| Formula | Symmetry | System | Method | Remark | Result |
|---|---|---|---|---|---|
| AlCuO2 | R-3m | - | GAM | - | threshold energy for strong absorption (10 per micrometer) 2.657 eV; optical reflectance for 589 nm light 18.51 %; RI at 589 nm 2.483; imaginary refractive index (589 nm) 0.236; RI at 193 nm 1.765; imaginary refractive index (193 nm) 0.655 |
| PtB2 | Pmmn | - | TM | - | volume 9.7 Å^3/atom |
| RuV5 | Cmmm | ε_biax = +1.5% in the (100) plane | PET-OMAD-S (machine-learned potential) | - | strain energy 4.485 meV atom⁻¹; mean in-plane stress (negative in compression) 3.645 GPa |
| Ga3AlN3P | R3m | - | DFT (PBEsol) | without LO-TO splitting | highest optical phonon frequency at Γ 591 cm⁻¹ |